Simulation summary

one O atom on free-standing monolayer 1H-MoS2 with two S vacancies, one in each face and as close as they can be / r²SCAN+rVV10 (remark: bonds of the sheet break open; only between two bound sites, not for getting free; assumes that the spin changes freely; leaving the opening costs more) / zero-point correction to the barrier for crossing the sheet from where the species lands: -0.02 eV
ZnGaInO4 [P2/m], pair made of a F interstitial defect and F substituting for O, with its cations ordered, on the O site with 2 Ga + 2 Zn neighbours at a mean 1.99 Å, net spin 1 μB at charge +1 and 0 μB at charge 0 / DD-r²SCAN + one-dimensional multiphonon theory with HSE06 coupling (remark: other routes probably dominate; such values missed their lab check badly, and real capture can be far faster) / electron-capture cross section of the +1 charge state at 300 K, direct multiphonon process: 2.1e-18 cm²
gaseous AsH(OiPr)2, name: diisopropoxyarsine / binary-encounter-Bethe (BEB) theory on G0W0 levels//ωB97X-D3(BJ) (remark: not checked against measurements) / total electron ionization cross section at 10 eV: 0.0344 Å² / total electron ionization cross section at 12 eV: 0.680 Å² / total electron ionization cross section at 15 eV: 2.94 Å² / total electron ionization cross section at 20 eV: 8.47 Å² / total electron ionization cross section at 30 eV: 16.7 Å² / total electron ionization cross section at 50 eV: 23.5 Å²
a-In-Zn-O (cation ratio In:Zn = 5:1), O atom (neighbours Zn at 2.09 Å (which has 4 O), In at 2.11 Å (5 O), Zn at 2.15 Å (5 O), In at 2.17 Å (6 O)), defect-free, quenched sample 3, 1 eV broadening, energy scale calibrated to ZnO's measured peak / LAK with a full core hole on r²SCAN geometries (remark: not checked against measurements; a learned potential made the glass) / σ_peak (O K-edge absorption, 1st of 2 peaks): 0.91 Mb / O K-edge absorption cross section at the 2nd of 2 peaks: 0.94 Mb
SiO2 on Si0.5Ge0.5(001) pseudomorphic to Si, O vacancy (charge 0; 0.2 Å into the Si0.5Ge0.5 from the interface; nearest its centre are Si at 1.4 Å, Si at 1.4 Å and O at 2.5 Å) in a stack / PBEsol on HSE06 geometries (remark: atoms' shifts narrowly missed their lab check; one small model of the interface; the alloy is an ordered stand-in) / defect-induced O 1s BE shift in the initial-state approximation (one atom, 3.6 Å from the defect center): 0.05 eV / defect-induced Ge 2p BE shift in the initial-state approximation (one atom, 3.7 Å from the defect center): -0.03 eV / average initial-state O 1s BE shift due to the defect for 2 atoms 3.8 Å from its center: 0.00 eV / defect-induced Si 2p BE shift in the initial-state approximation (one atom, 3.8 Å from the defect center): -0.05 eV / defect-induced O 1s BE shift in the initial-state approximation (one atom, 3.9 Å from the defect center): 0.05 eV / defect-induced Si 2p BE shift in the initial-state approximation (one atom, 4.0 Å from the defect center): 0.04 eV
amorphous In-Ga-Zn-O (In:Ga:Zn = 4:1:1), O atom (bonded to 3 In at 2.08 to 2.13 Å), defect-free, quenched sample 6 / HSE06 on r²SCAN geometries (remark: such values missed their lab check; a learned potential made the glass) / ¹⁷O QCC (C_Q): 5.09 MHz
AlSb (F-43m) at a substitutional C doping level of 2.7×10²⁰ cm⁻³ (Al-site dopant fraction x = 1.56%), periodic array of neutral dopants, at the undoped r2SCAN+rVV10 lattice, no spin-orbit coupling / LAK on r²SCAN geometries (remark: not checked against measurements) / C share of the CB edge: 3.2 % / CB edge exchange splitting (minority spin minus majority spin): 0.025 eV
vitreous La2O3, reaction La-O + H2 → La-H + H-O of one molecule with one La-O bond, at one 2.39 Å bond picked for a low transition state and for a low product, with the attacked La bonded to 6 O, and the leaving O to 3 La at angles of 105° and 106° to the bond / r²SCAN+rVV10 (remark: a learned potential made the glass; the attacked bond doesn't fully break) / zero-point energy (ZPE) contribution to the transition state energy, referenced to the isolated molecule and the empty glass: 0.10 eV
bare CoSi2(111), ending in a Si-Co-Si trilayer, F atom (bonded to Mo; 3.0 Å above the adsorbate-free surface's top heavy atom) of intact adsorbed MoF6, coverage 0.91 per nm² / r²SCAN on r²SCAN+rVV10 geometries (remark: partly dissociated, with a bond stretched by over 18%; at best metastable, as a reacted form is lower) / ground-state Bader charge of F: -0.59 e / final-state partial charge on F from Bader analysis, including the charge of the core hole: 0.02 e / adsorbate's uptake of Bader electrons in response to core ionisation (overstates the charge transfer): 0.84
4H-SiC, pair made of C on the Si site and Al substituting for Si, 4H polytype, charge 0, spin 1/2, on the quasi-cubic site of Si and the quasi-cubic site of Si, about C1 symmetry, nucleus: C with 4 Si at 1.88 to 1.90 Å, 2.99 Å from the atom with the most spin / HSE06 / ¹³C hyperfine A-tensor eigenvalue closest to zero: 0.31 MHz / intermediate-magnitude principal value of the ¹³C hyperfine tensor: 0.39 MHz / principal ¹³C hyperfine coupling constant of largest magnitude: 27.8 MHz / core spin-polarisation contribution to the ¹³C Fermi contact term: -10.4 MHz
amorphous In-Ga-Zn-O (In:Ga:Zn = 3:2:1), In atom (neighbours O at 2.13, 2.14, 2.19 and 2.23 Å; H at 1.83 Å; nearest metal Ga at 2.96 Å; 1.83 Å from the defect) at an O vacancy holding one H (charge -1; as H on metal; the missing O was bonded to 2 In and 1 Ga; nearest metals Ga at 1.7 Å, In at 1.8 Å, In at 2.2 Å, Ga at 3.1 Å and Ga at 3.4 Å) / LAK on r²SCAN geometries (remark: such values missed their lab check, which had only other elements; a learned potential made the glass; it may ionize in a larger cell; metals trap two of the electrons, and in HSE06 such forms are almost never as stable as charge +1) / C_Q (e²qQ/h) of ¹¹⁵In: -171 MHz / η (EFG): 0.83
amorphous In-Ga-Zn oxide (In:Ga:Zn = 2:3:1), O atom (neighbours Ga at 1.94 Å (which has 5 O), In at 2.07 Å (6 O), In at 2.16 Å (6 O); 3.02 Å from the defect) at interstitial H (charge -1; as H on metal; nearest metals In at 1.8 Å, Ga at 1.9 Å, In at 2.5 Å, Zn at 2.6 Å and In at 3.2 Å) / LAK ΔSCF on r²SCAN geometries (remark: not checked against measurements; a learned potential made the glass; usually not the lowest form at this charge; without the cell's charged background, about 0.2 eV higher per unit of positive charge) / O 1s binding energy relative to the average for oxygen in the defect-free film: -0.75 eV